Simulation summary

| formula | system | functional | remark | activation barrier (from the adsorbed state) [eV] |
|---|---|---|---|---|
| (101)-oriented α-cristobalite SiO2 with 4.9 single surface silanol groups per square nanometer | etch step (*O)3Si(NH2) + HF(g) + H2O(g) → (*O)3SiF + H2O(g) + NH3(g) (HF replacing NH2, with H2O as the proton's relay), 1.63 nm² surface cell | HSE06-D3(BJ)//r²SCAN+rVV10 with a ωB97M-V cluster correction | r2SCAN+rVV10 missed its lab check on barriers; a higher saddle may lie on the way; a proton is already shared or passed in the adsorbed state; other bonds change too | 0.81 |